{"formula": "monoclinic Y6SbP3Se2", "sg": "No. 12", "xc": "r²SCAN", "worst-axis ρ0λ [×10⁻¹⁶ Ω m²]": 27.7}